Computed values

monoclinic Ta2NiSe6 [C2/m]; r²SCAN+rVV10; size of the Ta NMR quadrupolar coupling CQ 698 MHz; highest nuclear quadrupole resonance frequency of tantalum 137 MHz
monoclinic Y4SnTeSe2 [P2/m]; r²SCAN+rVV10; C11 125 GPa; C12 38.7 GPa; C13 51.4 GPa; C22 122 GPa; C23 52.0 GPa; C33 107 GPa
cubic ScPdAuGa [F-43m]; r2SCAN; intensity reflection coefficient at 450 nm 32 %; intensity reflection coefficient at 550 nm 49 %; intensity reflection coefficient at 633 nm 67 %; intensity reflection coefficient at 650 nm 68 %
orthorhombic CsSrVF6 [Imma]; r²SCAN+U; mean Cs Bader volume 36.1 Å³; mean Sr Bader volume 17.0 Å³; mean V Bader volume 7.9 Å³; mean F Bader volume 16.1 Å³
hexagonal Cu3Au3Zn [P63/m]; r2SCAN; (ρλ)_max (worst transport axis) 12.0 ×10⁻¹⁶ Ω m²
tetragonal Ca5Pd2Ag [I4/mcm]; r2SCAN; Ca-3d N(EF) per eV per Ca atom 0.49; Pd-4d N(EF) per eV per Pd atom 0.089; Ag-4d N(EF) per eV per Ag atom 0.027
orthorhombic MnIr3 [Cmmm]; r2SCAN; mean Mn Bader volume 9.4 Å³; mean Ir Bader volume 15.5 Å³
cubic HfCo4Sn [F-43m]; r2SCAN; plasma frequency 2.13 eV; Fermi velocity vF (rms) 1.49 ×10⁵ m/s; λ × ρ0 18.3 ×10⁻¹⁶ Ω m²; charge-current spin polarization Pj -50 %
triclinic Cs3Mo6O2(PO4)2(P2O7)4 [P-1]; r²SCAN+U; g(EF) 0.066 per eV per atom
monoclinic Cs2Ca2Si3O9 [Pc]; r²SCAN+SOC; bandgap (r2SCAN, SOC included) 5.00 eV
tetragonal BaMgInGe2 [I-4m2]; r2SCAN; Ba-5d N(EF) per eV per Ba atom 0.34; In-5s N(EF) per eV per In atom 0.071; In-5p N(EF) per eV per In atom 0.22; Ge-4s N(EF) per eV per Ge atom 0.071; Ge-4p N(EF) per eV per Ge atom 0.41
orthorhombic CuMnCrSe4 [Imma]; r2SCAN; mean net atomic charge of Cu from Bader analysis 0.49 e; mean net atomic charge of Mn from Bader analysis 1.18 e; mean net atomic charge of Cr from Bader analysis 1.26 e; mean net atomic charge of Se from Bader analysis -0.73 e